DFT results

| crystal | system | theory | remark | result |
|---|---|---|---|---|
| F on O's site in amorphous In-Zn oxide (In:Zn = 1:2) | at an O site originally bonded to Zn at 1.95 Å, In at 2.15 Å, In at 2.23 Å, Zn at 2.46 Å, In at 2.48 Å | hybrid DFT (HSE06) | a learned potential made the glass; not checked against measurements; one site in one model | reaction energy for filling the oxygen vacancy with ½F2 (charge state 0 → +1, Fermi level at the CBM, negative if favorable) -4.90 eV; reaction energy for filling the oxygen vacancy with ½F2 (charge state +2 → +1, Fermi level at the CBM, negative if favorable) -3.19 eV |
| a-InGaZnO (In:Ga:Zn = 1:1:2) with one O atom replaced by F | on O site, pre-defect bond distances 1.97 Å to Zn and 2.12/2.17/2.30 Å to In | HSE06 (relaxed in HSE06) | a learned potential made the glass; not checked against measurements; one site in one model | reaction energy for filling the oxygen vacancy with ½F2 (charge state 0 → +1, Fermi level at the CBM, negative if favorable) -3.86 eV; reaction energy for filling the oxygen vacancy with ½F2 (charge state +2 → +1, Fermi level at the CBM, negative if favorable) -3.75 eV |
| a-InGaZnO (In:Ga:Zn = 2:1:1) with one O atom replaced by F | O site, d(Ga–O) = 1.83, 1.84 Å and d(Zn–O) = 2.03 Å in the defect-free cell | DFT (r2SCAN) | a learned potential made the glass; not checked against measurements; one site in one model | reaction energy for filling the oxygen vacancy with ½F2 (charge state 0 → +1, Fermi level at the CBM, negative if favorable) -4.97 eV; reaction energy for filling the oxygen vacancy with ½F2 (charge state +2 → +1, Fermi level at the CBM, negative if favorable) -3.80 eV |
| N on O's site in amorphous In-Ga oxide (In:Ga = 1:5) | at an O site originally bonded to Ga at 1.85 Å, Ga at 1.90 Å, Ga at 1.91 Å | hybrid DFT (HSE06) | a learned potential made the glass; not checked against measurements, and a related check on crystals missed; one site in one model | reaction energy for filling the oxygen vacancy with ½N2 (charge state 0 → -1, Fermi level at the CBM, negative if favorable) -1.87 eV; reaction energy for filling the oxygen vacancy with ½N2 (charge state +2 → -1, Fermi level at the CBM, negative if favorable) -2.41 eV |
| one F atom replacing one O atom in a-InGaZnO4 cooled at a rate of 3 K ps⁻¹ | where the removed O had bonds to Ga (1.85 Å), Zn (1.96 Å) and In (2.16 and 2.38 Å) | hybrid DFT (HSE06) | a learned potential made the glass; not checked against measurements; one site in one model | reaction energy for filling the oxygen vacancy with ½F2 (charge state 0 → +1, Fermi level at the CBM, negative if favorable) -3.66 eV; reaction energy for filling the oxygen vacancy with ½F2 (charge state +2 → +1, Fermi level at the CBM, negative if favorable) -5.30 eV |
| nitrogen-on-oxygen substitutional defect in In2O3 (amorphous) | at the oxygen site with four indium nearest neighbours at 2.09, 2.14, 2.21 and 2.27 Å prior to defect formation | DD-PBE0 | a learned potential made the glass; not checked against measurements, and a related check on crystals missed; one site in one model | reaction energy for filling the oxygen vacancy with ½N2 (charge state 0 → -1, Fermi level at the CBM, negative if favorable) 0.98 eV; reaction energy for filling the oxygen vacancy with ½N2 (charge state +2 → -1, Fermi level at the CBM, negative if favorable) 1.02 eV |
| one Cl atom replacing one O atom in amorphous In-Ga oxide (In:Ga atomic ratio 1:1) | O site, d(Ga–O) = 1.84, 1.84 Å and d(In–O) = 2.18 Å in the defect-free cell | DD-PBE0 | a learned potential made the glass; not checked against measurements; one site in one model | reaction energy for filling the oxygen vacancy with ½Cl2 (charge state 0 → +1, Fermi level at the CBM, negative if favorable) -1.48 eV; reaction energy for filling the oxygen vacancy with ½Cl2 (charge state +2 → +1, Fermi level at the CBM, negative if favorable) -1.92 eV |
| F on O's site in amorphous In-Ga-Zn oxide (In:Ga:Zn = 1:1:4) | mean over sites | hybrid DFT (HSE06) | a learned potential made the glass; not checked against measurements; the sites that gave a value needn't be typical | reaction energy for filling the oxygen vacancy with ½F2 (charge state 0 → +1, Fermi level at the CBM, negative if favorable) -4.27 eV; reaction energy for filling the oxygen vacancy with ½F2 (charge state +2 → +1, Fermi level at the CBM, negative if favorable) -4.73 eV |
| N on O's site in amorphous In-Zn oxide (In:Zn = 2:1) | mean over sites | HISS | a learned potential made the glass; not checked against measurements, and a related check on crystals missed | reaction energy for filling the oxygen vacancy with ½N2 (charge state +2 → -1, Fermi level at the CBM, negative if favorable) 0.99 eV |
| a-InGaZnO (In:Ga:Zn = 1:3:2) with one O atom replaced by F | 3-fold O site, pre-defect bonds to Ga of 1.85/1.87/1.89 Å | HSE06 (relaxed in HSE06) | a learned potential made the glass; not checked against measurements; one site in one model | reaction energy for filling the oxygen vacancy with ½F2 (charge state +2 → +1, Fermi level at the CBM, negative if favorable) -2.92 eV |
| N on O's site in amorphous In-Ga-Zn oxide (In:Ga:Zn = 3:1:2) | at an O site originally bonded to Ga at 1.85 Å, Zn at 2.02 Å, Zn at 2.05 Å, In at 2.11 Å | HSE06 (relaxed in HSE06) | a learned potential made the glass; not checked against measurements, and a related check on crystals missed; one site in one model | reaction energy for filling the oxygen vacancy with ½N2 (charge state 0 → -1, Fermi level at the CBM, negative if favorable) 1.01 eV; reaction energy for filling the oxygen vacancy with ½N2 (charge state +2 → -1, Fermi level at the CBM, negative if favorable) 1.49 eV |
| one Cl atom replacing one O atom in amorphous In-Ga oxide (In:Ga atomic ratio 1:2) | 3-fold O site, pre-defect bonds to Ga of 1.86/1.87/2.06 Å | HISS | a learned potential made the glass; not checked against measurements; one site in one model; includes a lasting rearrangement of the glass | reaction energy for filling the oxygen vacancy with ½Cl2 (charge state 0 → +1, Fermi level at the CBM, negative if favorable) -2.36 eV; reaction energy for filling the oxygen vacancy with ½Cl2 (charge state +2 → +1, Fermi level at the CBM, negative if favorable) -2.68 eV |
| a-InGaZnO (In:Ga:Zn = 10:1:1) with one O atom replaced by Cl | on O site, pre-defect bond distances 1.86 Å to Ga and 2.18/2.24/2.28 Å to In | hybrid DFT (HSE06) | a learned potential made the glass; not checked against measurements; one site in one model; includes a lasting rearrangement of the glass | reaction energy for filling the oxygen vacancy with ½Cl2 (charge state 0 → +1, Fermi level at the CBM, negative if favorable) -2.02 eV; reaction energy for filling the oxygen vacancy with ½Cl2 (charge state +2 → +1, Fermi level at the CBM, negative if favorable) -1.63 eV |
| one N atom replacing one O atom in amorphous Ga-Zn oxide (Ga:Zn atomic ratio 1:2) | at the oxygen site with four zinc nearest neighbours at 1.96, 1.97, 1.99 and 2.00 Å prior to defect formation | HSE06 (relaxed in HSE06) | a learned potential made the glass; not checked against measurements, and a related check on crystals missed; one site in one model | reaction energy for filling the oxygen vacancy with ½N2 (charge state 0 → -1, Fermi level at the CBM, negative if favorable) 0.08 eV; reaction energy for filling the oxygen vacancy with ½N2 (charge state +2 → -1, Fermi level at the CBM, negative if favorable) -0.85 eV |
| a-InGaZnO (In:Ga:Zn = 3:1:1) with one O atom replaced by Cl | original O-site coordination: 1 Ga + 2 In at 1.83, 2.07 and 2.20 Å, respectively | DD-PBE0 | a learned potential made the glass; not checked against measurements; one site in one model | reaction energy for filling the oxygen vacancy with ½Cl2 (charge state 0 → +1, Fermi level at the CBM, negative if favorable) -0.87 eV; reaction energy for filling the oxygen vacancy with ½Cl2 (charge state +2 → +1, Fermi level at the CBM, negative if favorable) -1.70 eV |
| a-InGaZnO (In:Ga:Zn = 5:1:3) with one O atom replaced by N | where the removed O had bonds to Ga (1.92 Å), Zn (2.14 Å) and In (2.26 and 2.28 Å) | HISS | a learned potential made the glass; not checked against measurements, and a related check on crystals missed; one site in one model | reaction energy for filling the oxygen vacancy with ½N2 (charge state 0 → -1, Fermi level at the CBM, negative if favorable) -1.22 eV; reaction energy for filling the oxygen vacancy with ½N2 (charge state +2 → -1, Fermi level at the CBM, negative if favorable) -1.17 eV |
| Cl on O's site in amorphous In-Ga oxide (In:Ga = 3:1) | at an O site originally bonded to In at 2.15 Å, In at 2.16 Å, In at 2.17 Å, In at 2.21 Å | DFT (r2SCAN) | a learned potential made the glass; not checked against measurements; one site in one model | reaction energy for filling the oxygen vacancy with ½Cl2 (charge state 0 → +1, Fermi level at the CBM, negative if favorable) -1.78 eV; reaction energy for filling the oxygen vacancy with ½Cl2 (charge state +2 → +1, Fermi level at the CBM, negative if favorable) -1.44 eV |
| a-InGaZnO (In:Ga:Zn = 2:3:1) with one O atom replaced by N | O site, d(Ga–O) = 1.84, 1.85 Å and d(In–O) = 2.16 Å in the defect-free cell | hybrid DFT (HSE06) | a learned potential made the glass; not checked against measurements, and a related check on crystals missed; one site in one model | reaction energy for filling the oxygen vacancy with ½N2 (charge state 0 → -1, Fermi level at the CBM, negative if favorable) -0.42 eV; reaction energy for filling the oxygen vacancy with ½N2 (charge state +2 → -1, Fermi level at the CBM, negative if favorable) -0.85 eV |
| F on O's site in amorphous Ga-Zn oxide (Ga:Zn = 1:5) | at an O site originally bonded to Ga at 1.80 Å, Zn at 1.89 Å, Zn at 1.98 Å | DD-PBE0 | a learned potential made the glass; not checked against measurements; one site in one model | reaction energy for filling the oxygen vacancy with ½F2 (charge state 0 → +1, Fermi level at the CBM, negative if favorable) -3.80 eV; reaction energy for filling the oxygen vacancy with ½F2 (charge state +2 → +1, Fermi level at the CBM, negative if favorable) -5.61 eV |
| N on O's site in amorphous In-Ga-Zn oxide (In:Ga:Zn = 4:2:3) | at an O site originally bonded to Zn at 2.08 Å, In at 2.11 Å, In at 2.18 Å, In at 2.21 Å | HSE06 (relaxed in HSE06) | a learned potential made the glass; not checked against measurements, and a related check on crystals missed; one site in one model | reaction energy for filling the oxygen vacancy with ½N2 (charge state 0 → -1, Fermi level at the CBM, negative if favorable) 0.68 eV; reaction energy for filling the oxygen vacancy with ½N2 (charge state +2 → -1, Fermi level at the CBM, negative if favorable) 0.76 eV |
| one N atom replacing one O atom in amorphous In-Zn oxide (In:Zn atomic ratio 5:1) | original O-site coordination: 1 Zn + 2 In at 1.93, 2.10 and 2.14 Å, respectively | HISS | a learned potential made the glass; not checked against measurements, and a related check on crystals missed; one site in one model | reaction energy for filling the oxygen vacancy with ½N2 (charge state 0 → -1, Fermi level at the CBM, negative if favorable) 0.74 eV; reaction energy for filling the oxygen vacancy with ½N2 (charge state +2 → -1, Fermi level at the CBM, negative if favorable) 1.63 eV |
| fluorine-on-oxygen substitutional defect in Ga2O3 (amorphous) | 3-fold O site, pre-defect bonds to Ga of 1.82/1.87/2.16 Å | HSE06 (relaxed in HSE06) | a learned potential made the glass; not checked against measurements; one site in one model | reaction energy for filling the oxygen vacancy with ½F2 (charge state 0 → +1, Fermi level at the CBM, negative if favorable) -3.67 eV; reaction energy for filling the oxygen vacancy with ½F2 (charge state +2 → +1, Fermi level at the CBM, negative if favorable) -5.06 eV |
| one F atom replacing one O atom in amorphous Ga-Zn oxide (Ga:Zn atomic ratio 1:1) | on O site, pre-defect bond distances 1.91 Å to Ga and 1.98/2.00/2.02 Å to Zn | DFT (r2SCAN) | a learned potential made the glass; not checked against measurements; one site in one model | reaction energy for filling the oxygen vacancy with ½F2 (charge state 0 → +1, Fermi level at the CBM, negative if favorable) -5.14 eV; reaction energy for filling the oxygen vacancy with ½F2 (charge state +2 → +1, Fermi level at the CBM, negative if favorable) -4.05 eV |
| a-InGaZnO (In:Ga:Zn = 1:2:1) with one O atom replaced by N | O site, d(Ga–O) = 1.85, 1.86 Å and d(In–O) = 2.22 Å in the defect-free cell | DFT (r2SCAN) | a learned potential made the glass; not checked against measurements, and a related check on crystals missed; one site in one model; includes a lasting rearrangement of the glass | reaction energy for filling the oxygen vacancy with ½N2 (charge state 0 → -1, Fermi level at the CBM, negative if favorable) -0.12 eV; reaction energy for filling the oxygen vacancy with ½N2 (charge state +2 → -1, Fermi level at the CBM, negative if favorable) 0.98 eV |
| F on O's site in amorphous In-Zn oxide (In:Zn = 1:1) | at an O site originally bonded to Zn at 1.95 Å, In at 2.05 Å, In at 2.11 Å | hybrid DFT (HSE06) | a learned potential made the glass; not checked against measurements; one site in one model | reaction energy for filling the oxygen vacancy with ½F2 (charge state 0 → +1, Fermi level at the CBM, negative if favorable) -4.41 eV; reaction energy for filling the oxygen vacancy with ½F2 (charge state +2 → +1, Fermi level at the CBM, negative if favorable) -4.35 eV |
| one F atom replacing one O atom in amorphous Ga-Zn oxide (Ga:Zn atomic ratio 5:1) | O site originally coordinated by two Ga at 1.90 and 1.92 Å and two Zn at 2.01 and 2.12 Å | HSE06 (relaxed in HSE06) | a learned potential made the glass; not checked against measurements; one site in one model | reaction energy for filling the oxygen vacancy with ½F2 (charge state 0 → +1, Fermi level at the CBM, negative if favorable) -3.73 eV; reaction energy for filling the oxygen vacancy with ½F2 (charge state +2 → +1, Fermi level at the CBM, negative if favorable) -5.45 eV |
| one F atom replacing one O atom in amorphous In-Zn oxide (In:Zn atomic ratio 1:3) | where the host O atom was bonded to Zn at 1.93, 1.96 and 2.19 Å and to In at 2.17 Å | DD-PBE0 | a learned potential made the glass; not checked against measurements; one site in one model | reaction energy for filling the oxygen vacancy with ½F2 (charge state 0 → +1, Fermi level at the CBM, negative if favorable) -4.70 eV; reaction energy for filling the oxygen vacancy with ½F2 (charge state +2 → +1, Fermi level at the CBM, negative if favorable) -4.62 eV |
| F on O's site in amorphous In-Ga-Zn oxide (In:Ga:Zn = 3:2:1) | at an O site originally bonded to Zn at 2.01 Å, In at 2.04 Å, In at 2.10 Å | DFT (r2SCAN) | a learned potential made the glass; not checked against measurements; one site in one model | reaction energy for filling the oxygen vacancy with ½F2 (charge state 0 → +1, Fermi level at the CBM, negative if favorable) -4.53 eV; reaction energy for filling the oxygen vacancy with ½F2 (charge state +2 → +1, Fermi level at the CBM, negative if favorable) -4.10 eV |